Calculated properties

According to DFT (r2SCAN), In2Se5 (I4/m, #87) has a ΔE_f of -0.44 eV atom⁻¹.
According to r2SCAN+SOC, a neutral Rh vacancy in Rh6BSn4 (P63/mmc) (44-atom cell, from the pure elements) (remark: doubtful: it includes the strain energy of another functional's geometry) has a formation enthalpy of 1.38 eV.
According to DFT (r2SCAN), Mg5HfAg4 (P4/mmm, #123) has a ΔE_f of -0.12 eV atom⁻¹.
At the r2SCAN+SOC level, the (010) surface of Y6PtZn5 (Cmmm) (22.3 Å film) shows a work function of 3.58 eV.
According to TASK, a (0001) surface slab of La2Pd6P (about 11 Å thick (on the ordered crystal's own axes), with Pt for the outermost Pd) (remark: doubtful) has a density of states N(E) averaged over approximately E_F ± 0.2 eV of 0.447 states/eV per atom.
According to DFT-LDA, RuCo2Al (Fm-3m) has a density of states N(E) averaged over approximately E_F ± 0.2 eV of 1.078 states/eV per atom, an avg. Fermi velocity v_F of 2.148 10⁵ m/s, a spin polarization near the Fermi level of -39.74 % and a maximum atom-resolved spin moment of 1.347 μB.
At the DFT (r2SCAN) level, a Tl dopant on an Al site in RuAl2 (Fddd, #70) (6.25% Tl) shows a theoretical HOMO-LUMO energy gap ΔE_HL of 0.128 eV.
According to r2SCAN+rVV10, the Y5Ru4Ni(110) surface (P4/mmm, #123) (9.5 Å film) has a surface formation energy of 1.88 J m-2.
At the DFT (r2SCAN) level, Hf4CN3 (P4/mmm, #123) shows a cell volume per atom of 11.8 Å³ per atom.
At the DFT (r2SCAN) level, a Sr dopant on a Ca site (18-fold site) in CaPt3PdB (P6/mmm, #191) (16.7% Sr) shows an a-axis length of 5.460 angstrom, a unit cell dimension c of 7.572 angstrom, a doped-site bond distance d_avg, averaged over the 18 nearest neighbours of 3.149 angstrom and a relative variation of the volume per atom of 0.581 %.
At the DFT (PBEsol) level, neutral Pt on the Ni site (site 5 of 5) in Fe3PtNi8 (P2/m, #10) (24-atom cell) shows an avg. 1NN radial relaxation around the defect (+ outward, − inward) of 0.044 angstrom and a greatest distance moved by any host atom of 0.059 angstrom.
At the DFT-LDA level, the Ti2WRh(110) surface (P4/mmm, #123) (4.4 Å film) shows a work function of 3.80 eV.